Calculated properties

LaCeO2Cl2 (space group P4mm) by r²SCAN+U → volume per atom 19.4 Å³ per atom
Pt8Ga2Sb (space group C2/m, no. 12) by r2SCAN meta-GGA → unscreened intraband plasma energy 4.42 eV, minimum unscreened plasma energy over polarizations 4.09 eV, negative of the ratio of the real to the imaginary part of the permittivity at 633 nm 0.21, α_s (opaque sample) 38 %, T_lum (film thickness 10 nm) 24 %, width of the hyperbolic region 0.00 eV
ThP4O12 (space group P-1, no. 2) by r2SCAN meta-GGA → elastic tensor component C44 34.1 GPa, elastic tensor component C55 41.6 GPa, elastic tensor component C66 35.4 GPa, elastic tensor component C14 -7.1 GPa, elastic tensor component C15 -7.4 GPa, elastic tensor component C16 -0.9 GPa
AcPuO5 (space group Immm, no. 71) by r2SCAN meta-GGA → m*_DOS (electrons) 5.3 m_0, electron effective density of states (Nc) at 300 K 3.1e+20 cm⁻³, separation between the lowest conduction band and the next one of the same spin 0.19 eV, effective hole mass 2.0 m_0, hole DOS mass m_dh 2.9 m_0, hole effective density of states (Nv) at 300 K 1.2e+20 cm⁻³